Crystal; Space group; Functional; Remark; Enthalpy of mixing ΔH_mix from the I422 end members CaIn2Te4 and CaIn2S4 [meV per atom]
CaIn2TeS3; C2; PET-MAD-S 1.6+D3(BJ) (machine-learned potential); doubtful: the cell and its end members may not have kept one structure; 25.47